DFT results

1. Zn5Se4Te [I-4m2], (100) surface, 8.3 Å film: DFT-PBE specific surface energy 0.28 J/m^2
2. B2 IrAl [Pm$\bar{3}$m], (110) face, 6.3 Å film: PET-MAD-S 1.6 (machine-learned potential) specific surface energy 2.31 J/m^2
3. CdHgSTe [P3m1], (11$\bar{2}$0) face, 4.3 Å film: DFT-PBE (remark: doubtful: it includes the strain energy of another functional's geometry) specific surface energy 0.06 J/m^2
4. SnPtSe$_{4}$ [Imma], (110) face, 8.2 Å film: PET-OMat-S (machine-learned potential) specific surface energy 0.40 J/m^2
5. TiNbO$_{4}$ [I$\bar{4}$m2], (100) face, 7.9 Å film: DFT-PBE specific surface energy 0.56 J/m^2
6. ordered Mg$_{0.5}$Zn$_{0.5}$O [R$\bar{3}$m], (11$\bar{2}$0) face, 7.5 Å film: DFT-PBE (remark: doubtful: it includes the strain energy of another functional's geometry) specific surface energy 1.80 J/m^2
7. rock-salt NbC [Fm-3m], (110) surface, 9.4 Å film: SevenNet-l3i5 (machine-learned potential) specific surface energy 2.43 J/m^2 [measured: NbC (Fm-3m): mean surface energy = 2.35 J/m²]
8. beta-silicon nitride [P6$_{3}$/m], (0001) face, 4.4 Å film: PBE+D3(BJ) (remark: doubtful: it includes the strain energy of another functional's geometry) specific surface energy 3.13 J/m^2 [measured: Si3N4 (phase not stated): mean surface energy = 1.8 J/m² (powder, clean, not oxidised)]
9. B20 CoSi [P213], (001) surface, 11.0 Å film: WC (remark: doubtful: it includes the strain energy of another functional's geometry) specific surface energy 2.35 J/m^2
10. Cd$_{4}$HgSSe$_{4}$ [R3m], (11$\bar{2}$0) face, 6.4 Å film: PET-OMat-S (machine-learned potential) specific surface energy 0.27 J/m^2
11. TaNbAsP [Pc], (010) face, 14.5 Å film: optB88-vdW (remark: doubtful: it includes the strain energy of another functional's geometry) specific surface energy 2.08 J/m^2
12. w-boron nitride [P6$_{3}$mc], (11$\bar{2}$0) face, 12.7 Å film: non-SCC DFTB+LJ (tight binding) specific surface energy 1.49 J/m^2
13. L11 NiCu, (10$\bar{1}$0) face, 5.7 Å film: optB88-vdW (remark: doubtful: it includes the strain energy of another functional's geometry) specific surface energy 2.41 J/m^2
14. Nb [Im-3m], (110) surface, 4.7 Å film: EAM (force field) specific surface energy 1.96 J/m^2 [measured: Nb (Im-3m): mean surface energy = 2.1 J/m² (high temperature, printed temperature unit doubtful)]
15. marcasite-type RuTe2 [Pnnm], (010) surface, 6.4 Å film: DFT-PBEsol specific surface energy 1.13 J/m^2
16. Cu2AsBr (11-20) [P3m1, No. 156], slab thickness = 5.3 Å: PET-OMAD-S (machine-learned potential) specific surface energy 0.04 J/m^2